When tetragonal Ga₃PtLa (I4mm) is calculated with PBEsol, the lowest Γ-point phonon frequency excluding acoustic modes (imaginary reported as negative) is 64.84 1/cm.
When tetragonal Al₈Cu₂RhTi (P422) is calculated with PET-OMat-S (machine-learned potential), the lowest Γ-point phonon frequency excluding acoustic modes (imaginary reported as negative) is 31.15 1/cm.
We ran rVV10 on cubic CTe₂ (carbon ditelluride) (Pa3̄) and found that its lowest Γ-point phonon frequency excluding acoustic modes (imaginary reported as negative) is 19.24 1/cm.
We ran PET-OMat-S (machine-learned potential) on tetragonal Al₄PAs₂Sb (I4̄2m) (+1% uniaxial strain along [100]) and found that its lowest Γ-point phonon frequency excluding acoustic modes (imaginary reported as negative) is 86.33 1/cm, its directionally averaged lattice thermal conductivity κ_L at 300 K is 30.64 W m-1 K-1, its lattice thermal conductivity perpendicular to the c axis at 300 K is 31.75 W m-1 K-1, its c-axis κ_lat at 300 K is 28.41 W m-1 K-1 and its average lattice thermal conductivity of the isotopically pure crystal at 300 K is 31.02 W m-1 K-1.
When hexagonal PbCdSSe (P6̄m2) is calculated with rev-vdW-DF2, the lowest Γ-point phonon frequency excluding acoustic modes (imaginary reported as negative) is 23.23 1/cm.
We ran GAM on tetragonal BiSr₂F₂ (I4/mmm) and found that its lowest Γ-point phonon frequency excluding acoustic modes (imaginary reported as negative) is 69.86 1/cm.
We ran N12 on chalcopyrite cadmium tin diarsenide and found that its lowest Γ-point phonon frequency excluding acoustic modes (imaginary reported as negative) is 43.41 1/cm.
When orthorhombic SnRuMg (Pmmm) is calculated with HISS, the lowest Γ-point phonon frequency excluding acoustic modes (imaginary reported as negative) is 131.6 1/cm.
We ran r²SCAN on monoclinic Ca₄Si₂Se₇S (Pm) (-0.8% biaxial strain in the (100) plane) and found that its lowest Γ-point phonon frequency excluding acoustic modes (imaginary reported as negative) is 35.78 1/cm, its ε_∞ (isotropic average) is 5.407 and its directionally averaged long-wavelength refractive index is 2.325.
We ran HSE06 on orthorhombic Ag₂CsBr₃ (Immm) and found that its lowest Γ-point phonon frequency excluding acoustic modes (imaginary reported as negative) is 24.42 1/cm.
We ran AM05 on L10 IrV (P4/mmm) and found that its lowest Γ-point phonon frequency excluding acoustic modes (imaginary reported as negative) is 184.0 1/cm.
We ran r²SCAN on rhombohedral BiAgLi₂Br₆ (R3) (+2% biaxial strain in the (0001) plane) and found that its lowest Γ-point phonon frequency excluding acoustic modes (imaginary reported as negative) is 37.35 1/cm, its ε_∞ (isotropic average) is 4.340, its directionally averaged long-wavelength refractive index is 2.083 and its optical birefringence (extraordinary minus ordinary) is -0.014.
We ran MACE-MPA-0 (machine-learned potential) on triclinic SnGe₇Si₄ (P1) (+1.6% biaxial strain in the (001) plane) and found that its lowest Γ-point phonon frequency excluding acoustic modes (imaginary reported as negative) is 71.82 1/cm.
We ran r²SCAN on monoclinic Ti₃Ca₂O₈ (C2/m) (at 15 GPa) and found that its lowest Γ-point phonon frequency excluding acoustic modes (imaginary reported as negative) is 121.1 1/cm, its ε_∞ (isotropic average) is 4.540 and its directionally averaged long-wavelength refractive index is 2.131.
We ran N12 on tetragonal PbAgSeF (P4/nmm) (-1.5% biaxial strain in the (001) plane, other dimensions held) and found that its lowest Γ-point phonon frequency excluding acoustic modes (imaginary reported as negative) is 45.25 1/cm, its ε_∞ (isotropic average) is 10.02 and its directionally averaged long-wavelength refractive index is 3.165.
When tetragonal AlB₄N₅ (I4̄m2) (at 2.5 GPa) is calculated with r²SCAN, the lowest Γ-point phonon frequency excluding acoustic modes (imaginary reported as negative) is 256.8 1/cm, the directionally averaged lattice thermal conductivity κ_L at 300 K is 250.2 W m-1 K-1, the lattice thermal conductivity perpendicular to the c axis at 300 K is 305.8 W m-1 K-1 and the average lattice thermal conductivity of the isotopically pure crystal at 300 K is 293.4 W m-1 K-1.